First-principles data

TPSS gives Al substituting for In in zinc-blende InSb (space group F-43m) (1 in 16) (remark: doubtful: it includes the strain energy of another functional's geometry) a substitution energy of -0.04 eV.

PET-OMAD-S+D3(BJ) (machine-learned potential) predicts that As substituting for Ge (site 3 of 5) in Sn6Ge5Si5 (space group P3m1) (1 in 15) has a substitution energy of 0.07 eV.

SOGGA11 predicts that bromine-site iodine (I_Br) in cubic CsYbBr3 (1 out of 24) has a substitution energy of 0.67 eV.

DFT-PBEsol gives tellurium-site bismuth (Bi_Te) in K3TaSeTe3 (space group R3m) (1 out of 12) (remark: doubtful: this method may have relaxed the cell to another structure than the given one) a substitution energy of 2.33 eV.

optB88-vdW gives silicon-site bismuth (Bi_Si) in CuInSiO4 (space group Imma) (1 out of 6) (remark: doubtful: it includes the strain energy of another functional's geometry) a substitution energy of 3.99 eV.

DFT (LDA) gives aluminum-site zinc (Zn_Al) (next to 5 Al, 8 Cu and 1 Zr) in ZrCu7Al5 (space group Cm) (1 out of 10) (remark: doubtful: it includes the strain energy of another functional's geometry) a substitution energy of 0.52 eV.

PET-OMat-S (machine-learned potential) predicts that copper-site cadmium (Cd_Cu) in CuF3 (space group Im-3) (1 out of 8) has a substitution energy of -0.94 eV.

DFT-HSE06 predicts that nickel-site gold (Au_Ni) in MgTiNi4 (space group F-43m) (1 out of 16) has a substitution energy of 0.37 eV.

r2SCAN+SOC gives Nb substituting for Sc in CaScTiPt2 (space group I-4m2) (1 in 5) (remark: doubtful: it includes the strain energy of another functional's geometry) a substitution energy of 1.18 eV.

DFT-HSE06 gives Cd substituting for Al (3-fold site) in Ga2AlN2As (space group P3m1) (1 in 6) a substitution energy of 0.73 eV.

DFT-HSE06 gives indium-site strontium (Sr_In) (site 1 of 3) in Pt3In2 (space group P6_3/mmc) (1 out of 16) (remark: doubtful) a substitution energy of 0.46 eV.

DFT-PBEsol gives yttrium-site hafnium (Hf_Y) in fergusonite YNbO4 (1 out of 8) (remark: doubtful: two programs disagree under PBEsol) a substitution energy of 1.91 eV.

PET-OMAD-S (machine-learned potential) predicts that gold-site platinum (Pt_Au) in Mg3Au2Zn (space group P4/mmm) (1 out of 16) has a substitution energy of -0.40 eV.

N12 predicts that silver-site cobalt (Co_Ag) in Ag2MnSnS4 (space group I-42m) (1 out of 8) (remark: doubtful: it includes the strain energy of another functional's geometry) has a substitution energy of 0.64 eV.

DFT-PBEsol predicts that nickel-site copper (Cu_Ni) in Ni2GaO4 (space group I4_1/amd) (1 out of 8) (remark: doubtful) has a substitution energy of 0.69 eV.

MACE-MPA-0 (machine-learned potential) predicts that aluminum-site gallium (Ga_Al) (site 1 of 2) in MgFeRh4Al2 (space group P4/mmm) (1 out of 8) has a substitution energy of 0.67 eV.

DFT-r2SCAN predicts that As substituting for S (5-fold site) in Ba2SiO2S2 (space group P21/m) (1 in 8) has a substitution energy of 3.12 eV.

DFT-PBEsol predicts that Se substituting for O in AgAlO2 (space group P63/mmc) (1 in 16) has a substitution energy of 5.18 eV.

BEEF-vdW gives Ga substituting for Cu in SrCu3O4 (space group Pm-3n) (1 in 12) a substitution energy of -1.75 eV.

vdW-DF predicts that gallium-site cadmium (Cd_Ga) (site 2 of 3) in Ca2Ir3ZnGa4 (space group P-4m2) (1 out of 16) (remark: doubtful: it includes the strain energy of another functional's geometry) has a substitution energy of 1.00 eV.

DFT-r2SCAN gives nickel-site zinc (Zn_Ni) in HfNiSi2 (space group P4/nmm) (1 out of 8) a substitution energy of 0.96 eV.

revTPSS gives tin-site aluminum (Al_Sn) in Pd7Sn (space group Fm-3m) (1 out of 4) (remark: doubtful: it includes the strain energy of another functional's geometry) a substitution energy of -0.13 eV.

r2SCAN+SOC gives Pb substituting for Ga (12-fold site) in LaCu4Ga6 (space group P-6m2) (1 in 18) (remark: doubtful: it includes the strain energy of another functional's geometry) a substitution energy of 1.32 eV.

DFT-HSE06 predicts that zirconium-site titanium (Ti_Zr) in Tl2ZrS3 (space group P2_1/m) (1 out of 4) (remark: doubtful: it includes the strain energy of another functional's geometry) has a substitution energy of 1.22 eV.

GAM predicts that fluorine-site oxygen (O_F) (next to 1 Zn) in Fr2ZnF4 (space group I4/mmm) (1 out of 20) (remark: doubtful: it includes the strain energy of another functional's geometry) has a substitution energy of 4.26 eV.

DFT-r2SCAN gives germanium-site lead (Pb_Ge) (site 3 of 3) in Ge3Si (space group Pmma) (1 out of 24) a substitution energy of 1.05 eV.

DFT-HSE06 gives a substitutional Re impurity at the Sn site in kesterite Cu$_{2}$ZnSnSe$_{4}$ (space group I-4) (1-in-5 replacement) (remark: doubtful: it includes the strain energy of another functional's geometry) a substitution energy of 2.64 eV.

r2SCAN+rVV10 gives iridium-site cobalt (Co_Ir) (site 2 of 2) in VCrIr6 (space group P-6m2) (1 out of 18) a substitution energy of 0.68 eV.

DFT-HSE06 predicts that nitrogen-site phosphorus (P_N) in Y9In3N2 (space group P-3m1) (1 out of 4) has a substitution energy of 1.21 eV.

PET-OMAD-S (machine-learned potential) gives tin-site zinc (Zn_Sn) in Ti3Sn (space group Pm-3m) (1 out of 8) a substitution energy of 0.86 eV.

TM gives Mn substituting for Rh in MoIr2Rh (space group Cmcm) (1 in 8) (remark: doubtful: it includes the strain energy of another functional's geometry) a substitution energy of 0.01 eV.

r2SCAN+D3(BJ) gives antimony-site bismuth (Bi_Sb) (site 2 of 3) in SbS (space group P-3m1) (1 out of 18) (remark: doubtful: the cells may differ in a second way, such as a distortion that only some of them made, so their differences needn't come from the stated change) a substitution energy of -0.55 eV.